Calculated properties

Calculations on BaAg$_2$S$_2$ [I4$_1$/amd] with Hartree-Fock (remark: without LO-TO splitting) yield an ω$_{max}$(Γ) of 298 1/cm. Calculations on Cs$_2$SeI$_4$ [I4/mmm] (+1.5% isotropic strain within the (001) plane) with r²SCAN (remark: without LO-TO splitting) yield an ω$_{max}$(Γ) of 136 1/cm. Calculations on ZrRu$_4$Al$_3$ [P4/mmm] with GGA-PBEsol (remark: without LO-TO splitting) yield an ω$_{max}$(Γ) of 350 1/cm. With HSE, we obtain for L12 ZrAl3 [Pm-3m] (remark: without LO-TO splitting) an ω$_{max}$(Γ) of 330 1/cm.